Crystal; Space group; Method; Magnetic moment [μB/atom]
Th₂YSi₂; P4/mbm; r²SCAN; 0.0
antiperovskite Li₃OBr; -; r²SCAN; 0.0